DFT results

Task: estimate the LAK on r2SCAN geometries result for a Zn atom (neighbours O at 1.91, 1.99 and 2.06 Å; nearest metal Zn at 2.87 Å; 1.91 Å from the defect) at an O vacancy (charge +1; the missing O was bonded to 4 Zn; nearest metals Zn at 1.9 Å, Zn at 1.9 Å, Zn at 2.1 Å, Zn at 2.8 Å and Ga at 3.3 Å) in amorphous Ga-Zn-O with Ga:Zn = 1:1 (remark: not checked against measurements; a learned potential made the glass; the isotropic part lacks core polarization; this form is never the stable one in HSE06).
Answer: isotropic ⁶⁷Zn hyperfine coupling 177 MHz, principal ⁶⁷Zn hyperfine value (smallest in size) 168 MHz, principal ⁶⁷Zn hyperfine value (middle in size) 173 MHz and principal ⁶⁷Zn hyperfine value (largest in size) 191 MHz

Task: estimate the rev-vdW-DF2 result for the surface dissociation step CH$_2$CNCH$_2$* + * → CH$_2$NCCH* + H* on Ni/Si-terminated NiSi(111) (remark: this method missed its lab check; the surface itself rearranges).
Answer: activation barrier from the adsorbed reactant 0.96 eV

Q: What does HSE06 hybrid DFT give for a vacancy of O in HfO2 in Pca21 (on the O site with 4 Hf neighbours at a mean 2.18 Å, net spin 0 μB at charge +2 and 1 μB at charge +1, in a metastable form at charge +1) (remark: such barriers missed their lab check, and real ones can be far lower)?
A: The Marcus capture barrier (electron capture at charge +2) is 0.14 eV, the classical capture barrier from the configuration-coordinate curves (hole capture at charge +1) is 1.47 eV and the Marcus capture barrier (hole capture at charge +1) is 0.93 eV.

Task: estimate the PBE0-D3(BJ)/SMD//B3LYP-D4 with 12 explicit outer waters result for the ligand substitution reaction [Ir(NH$_3$)$_2$(H$_2$O)$_4$]³⁺ + NH$_3$ → [Ir(NH$_3$)$_3$(H$_2$O)$_3$]³⁺ + H$_2$O in water (remark: the same calculation in ωB97M-V/SMD missed its lab check; the method's mean absolute error on like measurements is 2.2 log units).
Answer: log10 of the binding constant at 25 °C 11.8

Q: What does r2SCAN+rVV10 give for a free-standing (110) film of 5 cation layers cut from zinc blende (F-43m) AlN (clean slab, indexed to a 4.4 × 4.4 × 4.4 Å bulk cell) (remark: not checked against measurements)?
A: The surface energy (mean of both faces) is 2.75 J/m2, the energy relative to the bulk wurtzite (P63mc) phase is 971.3 meV per cation, the energy of the crystal that it was cut from relative to the bulk wurtzite (P63mc) phase is 47.6 meV per cation and the magnitude of the difference between its faces' vacuum levels is 0.00 eV.

Q: What does rev-vdW-DF2 give for SiBr2 adsorbed on Si-terminated ZrSi2(021) (axes c < a < b) (remark: some starts fell apart, so it may be short-lived)?
A: The zero-point energy change on adsorption is 0.04 eV, the net Bader charge on the adsorbate is -0.29 e, the work function change on adsorption (one adsorbate per 0.92 nm²) is 0.16 eV and the highest harmonic wavenumber of the adsorbate is 401 cm-1.

Task: estimate the r2SCAN meta-GGA result for an O atom (bonded to 1 In and 2 Ga; 2.81 Å from the defect) at interstitial H (charge -1; as H on metal; nearest metals In at 1.9 Å, In at 2.0 Å, Ga at 2.6 Å, Ga at 3.1 Å and In at 3.1 Å) in non-crystalline In–Ga–Zn oxide with [In]:[Ga]:[Zn] = 2:2:1 (remark: such values missed their lab check; a learned potential made the glass; usually not the lowest form at this charge; the sign means little, as η is near 1).
Answer: quadrupole coupling C_Q of ¹⁷O -4.66 MHz and field-gradient asymmetry η 0.96

Q: What does LAK on r2SCAN geometries give for an O atom (bonded to 3 In; to 4 In without the defect; 3.29 Å from the defect) at an O vacancy (charge +2; the missing O was bonded to 3 In; nearest metals In at 2.1 Å, In at 2.5 Å, In at 3.3 Å, In at 3.4 Å and In at 3.5 Å) in In$_2$O$_3$ with an amorphous structure (remark: such values missed their lab check; a learned potential made the glass; includes a lasting rearrangement of the glass)?
A: The quadrupole coupling C_Q of ¹⁷O is -4.20 MHz.

Task: estimate the harmonic transition-state theory on rev-vdW-DF2 result for the reaction Si2H6* → 2 SiH3* on Mo(110) precovered with 5.3 Cl per nm² (1.12 nm² cell) (remark: this method missed its lab check on clean surfaces' barriers; an adsorbate has partly split; it may split as it lands; the layer rearranges into a higher form than its reference, and a lower one may exist).
Answer: log10 of the forward rate constant in s⁻¹ (200 °C) 8.2, log10 of the forward rate constant in s⁻¹ (300 °C) 9.0 and log10 of the forward rate constant in s⁻¹ (400 °C) 9.6

Q: What does ωB97X-D3(BJ) give for gaseous InH2(hmds)⁻ (doublet, anion of: (bis(trimethylsilyl)amido)dihydridoindium)?
A: The Hirshfeld charge on the In atom is 0.07 e, the Hirshfeld charge on each lone H on the central In is -0.21 e, the Hirshfeld charge on the bis(trimethylsilyl)amido ligand is -0.67 e, the Hirshfeld spin population on the In atom is 0.73, the Hirshfeld spin population on each lone H on the central In is 0.07 and the Hirshfeld spin population on the bis(trimethylsilyl)amido ligand is 0.12.

Q: What does r2SCAN+rVV10 give for the removal of one surface atom as ZnF2(g) on initially bare wurtzite ZnO(10-10), after adsorbing 1.5 HF per nm² (1.34 nm² cell) (remark: not checked against measurements; an upper bound)?
A: The removal energy (at the easiest site found, with any ligands taken from the surface) is 3.83 eV.

Q: What does a collision-limit estimate on ωB97M(2)//PBE0-D3(BJ) with Lindemann falloff give for the gas-phase reaction AlH(N(CH3)2)2 → Al(N(CH3)2)2 + H (remark: not checked against measurements)?
A: The log10 of an upper bound on the rate constant in s⁻¹ (300 °C, in 100 Pa of N2) is -16.6.

Q: What does r2SCAN meta-GGA give for a Zn atom (bonded to 4 O at 1.94 to 2.05 Å) in amorphous In-Ga-Zn oxide (In:Ga:Zn = 1:3:2) (defect-free, quenched sample 3) (remark: such values missed their lab check; a learned potential made the glass)?
A: The quadrupole coupling C_Q of ⁶⁷Zn is 13.8 MHz and the field-gradient asymmetry η is 0.15.

Q: What does LAK on r2SCAN geometries give for an O atom (neighbours Ga at 1.89 Å (which has 4 O), Zn at 2.06 Å (4 O), Zn at 2.08 Å (3 O), In at 2.17 Å (5 O); 2.83 Å from the defect) at interstitial H (charge -1; as H on metal; nearest metals Zn at 1.6 Å, Zn at 1.7 Å, Zn at 3.0 Å, Ga at 3.1 Å and Zn at 3.2 Å) in amorphous InGaZnO4 (remark: such values missed their lab check; a learned potential made the glass; usually not the lowest form at this charge)?
A: The quadrupole coupling C_Q of ¹⁷O is 2.50 MHz and the field-gradient asymmetry η is 0.51.

Q: What does r2SCAN+rVV10 give for polar orthorhombic (Pca21) ZrO$_2$ with Sc on 6.25% of the cation sites and compensating vacancies on 1.56% of the O sites (biaxially strained (+1%) (001) film, one Zr$_{30}$Sc$_2$O$_{63}$ special quasi-random supercell, monodomain state, direction 1 the long axis and direction 3 the polar axis, with P measured from fluorite) (remark: not checked against measurements)?
A: The piezoelectric constant e33 is -1.74 C/m², the piezoelectric constant e31 is -1.94 C/m², the piezoelectric constant e32 is -1.81 C/m², the piezoelectric constant e15 is -0.33 C/m² and the piezoelectric constant e24 is 0.64 C/m².

Q: What does rev-vdW-DF2//r2SCAN+rVV10 give for the etch step (*N)SnF3 + H2O(g) → *NH + SnF3(OH)(g) (H2O breaking the last Sn-N back bond; once the site has reacted with 2 HF; Sn in place of the reacting Si atom; the site also has a dative bond to *NH; the site also has a dative bond to *NH2) on β-Si$_3$N$_4$(0001) surface with 6.0 NH$_2$ groups and 6.0 NH groups per nm² (1.50 nm² supercell) (remark: not checked against measurements)?
A: The adsorption energy before reaction (negative if bound) is -0.51 eV, the reaction energy (from the separated reactants to the separated products) is 1.32 eV, the reaction energy (from the separated reactants to the separated products, at the best site found) is 1.19 eV, the reaction energy (from the separated reactants to the adsorbed products, before desorption) is -0.87 eV and the desorption energy of the gaseous product is 2.19 eV.